Calculated properties

| Compound | Space group | System | Theory | Remark | Result | measured |
|---|---|---|---|---|---|---|
| C32H22CuN8O4S4 | P1 | - | B1WC | - | maximum local spin moment 0.393 μB | - |
| WAu5 | #189 | - | EAM (force field) | - | bulk elastic modulus 162 GPa | - |
| vysotskite (palladium sulfide) | #84 | +2.4% axial strain along [100] at fixed cross-section | r²SCAN0 | - | calculated E_gap 1.65 eV | unstrained PdS (P42/m): band gap 1.6 eV |
| K5AgO2Po | P4/mmm | - | PET-MAD-S 1.6 (machine-learned potential) | - | frequency of the lowest Γ-point optical mode (negative values denote imaginary frequencies) 53.36 cm^-1 | - |
| Ta2Ru5Co | P4/mmm | +3% biaxial strain in the (100) plane | BEEF-vdW | - | density of states within about 0.2 eV of the Fermi energy 1.196 states/eV per atom | - |
| Cu3AsSe4 | #215 | -2% [001] uniaxial strain | PET-OMat-S (machine-learned potential) | - | energy relative to the unstrained structure 0.900 meV/atom; σ (uniaxial, tension positive) -0.644 GPa | - |
| Zn3S2Se | #115 | - | r2SCAN | - | calculated E_gap 2.27 eV | - |
| Cu6SiO8 | #216 | - | r2SCAN | - | volume 14.3 Å³/atom | - |
| Zr6C | P-31m | - | MACE-MPA-0 (machine-learned potential) | - | Hill shear modulus 32.31 GPa; VRH-averaged elastic modulus E 87.12 GPa; elastic tensor component C11 136.9 GPa; elastic tensor component C12 73.77 GPa; elastic tensor component C13 68.11 GPa; elastic tensor component C33 168.0 GPa | - |
| MgB4 | Pnma | +1.2% biaxial strain in the (001) plane | mBJ | - | effective mass of electrons 0.47 m₀ | - |
| InGa4N5 | Cm | - | r2SCAN | - | mh* (harmonic average over directions) 0.354 m₀ | - |
| PrAuO3 | #167 | - | PBEsol | - | mass density 9.623 g/cm^3; mean nearest-neighbour (NN) spacing 2.176 Å; unit-cell parameter a 5.944 Å; cell parameter along the c axis 13.06 Å; average of the 6 shortest interatomic distances from the Au site 2.163 Å | - |
| Rh7Cd | Fm-3m | - | HSE06 | - | Hill shear modulus 132.2 GPa; VRH-averaged elastic modulus E 337.6 GPa; elastic tensor component C11 380.3 GPa; elastic tensor component C12 187.4 GPa; elastic tensor component C44 163.4 GPa; Hill-averaged Poisson ratio 0.277 | - |
| Ti2Nb2WRu3 | #99 | - | HSE06 | - | calculated E_gap 0.00 eV | - |
| Ti3S4SeTe | #156 | at 8 GPa | HSE06+D3(BJ) | - | calculated E_gap 0.00 eV | - |
| Pt5Al6 | #71 | - | AM05 | doubtful: it includes the strain energy of another functional's geometry | heat of formation -0.92 eV atom⁻¹ | - |
| ZnCdHg4S2Se4 | #8 | (100)-plane biaxial strain: +1.5% | revPBE0 | - | calculated E_gap 1.22 eV | - |
| TaMoPt4 | #47 | - | PBEsol | - | density of states within about 0.2 eV of the Fermi energy 0.577 states/eV per atom | - |
| Rh4AuIn3 | #123 | - | BEEF-vdW | - | volume 17.0 Å³/atom | - |
| Hf5C4O | #166 | - | HISS | - | density of states within about 0.2 eV of the Fermi energy 0.218 states/eV per atom | - |
| ZnGaAlS4 | #82 | - | LDA | - | mh* (harmonic average over directions) 0.467 m₀ | - |
| InAlBP3 | #44 | - | rSCAN | doubtful: it includes the strain energy of another functional's geometry | heat of formation -0.23 eV atom⁻¹ | - |
| LaInHgTe3 | Cmcm | - | BEEF-vdW | - | Hill shear modulus 8.18 GPa; VRH-averaged elastic modulus E 21.28 GPa; Hill-averaged Poisson ratio 0.301; longitudinal acoustic velocity (polycrystalline average) 2.128 km/s; vt (polycrystal) 1.135 km/s | - |
| Ni5CuP | #123 | - | optPBE-vdW | - | volume 11.6 Å³/atom | - |